Simulation summary

Compound	Space group	System	Theory	Remark	Heat of formation [eV/atom]	experiment
FeCo2Pt	I-4m2	-	DFT (PBEsol)	-	-0.07	-
PdTeI	P42/mmc	-	hybrid DFT (HSE06)	doubtful: it includes the strain energy of another functional's geometry	-0.47	-
Pt4CuSn	C2/m	-	DFT (r2SCAN)	-	-0.23	-
monoclinic BaO4Sb2	C2/m, no. 12	-	r2SCAN+D3(BJ)	-	-2.06	-
orthorhombic CN2Nb3	Immm, no. 71	-	DFT (PBEsol)	-	-1.05	-
hexagonal Bi2Hf6Hg	P-62m, no. 189	-	DFT (LDA)	doubtful: it includes the strain energy of another functional's geometry	-0.16	-
tetragonal NbSiY	P4/nmm, no. 129	-	SCAN+rVV10	doubtful: it includes the strain energy of another functional's geometry	-0.69	-
Ba3SiGe2O9	R-3m	-	hybrid DFT (HSE06)	-	-2.52	-
tetragonal GeLu4SnTe2	I-4, no. 82	-	OFR2	-	-0.53	-
ε-Al8Fe5	-	-	DFT (r2SCAN)	-	-0.20	-
cubic Nb3Rh	Fm-3m, no. 225	-	BEEF-vdW	doubtful: it includes the strain energy of another functional's geometry	-0.21	-
triclinic Au2F8Sn	P-1, no. 2	atomically thin sheet, 1 monolayer	r2SCAN+D3(BJ)-ATM	-	-1.69	-
tetragonal GeMnSc	P4/nmm, no. 129	-	PET-OMat-S (machine-learned potential)	-	-0.59	-
triclinic GeS2SeSnTe	P1, no. 1	-	rev-vdW-DF2	-	-0.22	-
cubic B3Ba4LiN6	Im-3m, no. 229	-	DFT (LDA)	doubtful: it includes the strain energy of another functional's geometry	-1.39	-
orthorhombic PuBr3 (plutonium tribromide)	Cmcm, no. 63	-	OFR2	doubtful: it includes the strain energy of another functional's geometry	-1.92	formation enthalpy = -793.3 kJ/mol (298 K)